| compound | case | theory | remark | isotropic ¹⁷O hyperfine constant a_iso [MHz] | oxygen-17 principal hyperfine parameter A of smallest magnitude [MHz] | intermediate-magnitude ¹⁷O A-tensor principal component [MHz] | largest-magnitude principal component of the oxygen-17 hyperfine interaction [MHz] |
|---|---|---|---|---|---|---|---|
| low-density amorphous InGaZnO4 (5.53 g/cm³) | O atom (neighbours Zn at 2.03 Å (which has 4 O), In at 2.07 Å (5 O), In at 2.12 Å (5 O), In at 2.42 Å (4 O); 4.47 Å from the defect) at an O vacancy holding one H (charge 0; as H on metal; the missing O was bonded to 1 In, 1 Ga and 1 Zn; nearest metals Ga at 1.7 Å, Zn at 2.2 Å, In at 2.6 Å, Zn at 3.1 Å and Zn at 3.5 Å) | HSE06 on r2SCAN geometries | not checked against measurements; a learned potential made the glass; this form is never the stable one in HSE06 | -99.0 | -88.0 | -89.0 | -122 |